First-principles data

Calculations on the CdSe(110) [F-43m]/CuAlS2(110) [I-42d] heterointerface with r2SCAN+rVV10 with HSE06 band edges yield a valence offset (film less substrate) of -0.26 eV and a conduction offset (film less substrate) of -2.00 eV. Calculations on Sr2Nb5O9(001) [P4/mmm] on a LiCoO2(10-14) [R-3m] substrate with r2SCAN+rVV10 (remark: this method failed a lab check: work of separation) yield a work of separation of 1.90 J/m². Calculations on Si(110) covered by Sc5Si3 with r2SCAN with HSE06 band edges (remark: this method failed its lab check) yield an electron barrier of 0.21 eV and a hole barrier of 0.91 eV. With r2SCAN+rVV10, we obtain for P21/c Sr2B2O5(101) on Cmc21 Y3GaO6(110) a work of separation of 1.51 J/m², a shortest distance across of 2.34 Å and an interface dipole of -2.00 eV.